Simulation summary

optB88-vdW//rev-vdW-DF2 run on the reaction AlH2Cl* → AlH2* + Cl* on Ir(111) (remark: the same calculation in rev-vdW-DF2 missed its lab check; the barrier may be far too high, as the path may not begin at the reactant's lowest pose) finished: transition-state energy relative to the gas-phase reactant = -2.68 eV
rev-vdW-DF2 run on the reaction Ru(acac)3* → Ru(acac)2* + acac* on Ru(0001) precovered with 3.8 NH per nm², 1.59 nm² cell, acac: acetylacetonate (remark: this method missed its lab check on clean surfaces' barriers; the barrier may be too high, as the path starts above the reactants' lowest state; any barrier to entering the layer is left out; DFT didn't follow the whole path) finished: transition-state energy relative to the gas-phase reactant = -1.70 eV
rev-vdW-DF2 run on dissociation of adsorbed C2H2 into 2 adsorbed CH on Rh(111) with 3.0 preadsorbed CHC per nm², periodic surface cell of 1.01 square nanometres (remark: this method missed its lab check on clean surfaces' barriers; any barrier to entering the layer is left out) finished: transition-state energy relative to the gas-phase reactant = -1.78 eV
RPBE//rev-vdW-DF2 run on reaction Mo(N(CH3)2)4* → Mo(N(CH3)2)3* + N(CH3)2* on Mo(110) precovered with 11.4 H per nm², periodic surface cell of 1.75 square nanometres finished: transition-state energy relative to the gas-phase reactant = 0.87 eV, ΔE_TS relative to the clean surface (gas-phase reference for both) = 1.39 eV
optB88-vdW//rev-vdW-DF2 run on reaction NiCp2* → Ni(cyclo[CCHCHCHCH])(Cp)* + H* on Ni/Si-terminated NiSi(111) precovered with 1.3 (Cp) per nm², periodic surface cell of 1.54 square nanometres (remark: the same calculation in rev-vdW-DF2 missed its lab check on clean surfaces' barriers; any barrier to entering the layer is left out) finished: transition-state energy relative to the gas-phase reactant = -0.84 eV
RPBE//rev-vdW-DF2 run on the reaction SiI3N(CH3)2* → SiI2N(CH3)2* + I* on Si-terminated C49-TiSi2(021) (axes a < c < b) finished: transition-state energy relative to the gas-phase reactant = 0.73 eV
rev-vdW-DF2 run on the reaction Cu(dmap)2* → Cu(CH3N(CH3)CH2C(CH3)O)(dmap)* + H* on Al-terminated θ-CuAl2(001) precovered with 15.9 Al per nm², 1.83 nm² cell, dmap: 1-dimethylamino-2-propoxide (remark: this method missed its lab check on clean surfaces' barriers) finished: transition-state energy relative to the gas-phase reactant = -2.83 eV, ΔE_TS relative to the clean surface (gas-phase reference for both) = 0.51 eV
r²SCAN+rVV10//rev-vdW-DF2 run on surface reaction SiH2I2(ad) → SiH2I(ad) + I(ad) on the Si termination of tetragonal MoSi2(112) in the presence of preadsorbed Si (16.9 atoms per nm²), periodic surface cell of 1.24 square nanometres (remark: the same calculation in rev-vdW-DF2 missed its lab check on clean surfaces' barriers; the layer has a lower arrangement that the search missed; the surface itself rearranges; counts from the reactant's rearranged layer) finished: transition-state energy relative to the gas-phase reactant = -0.44 eV, ΔE_TS relative to the clean surface (gas-phase reference for both) = -0.01 eV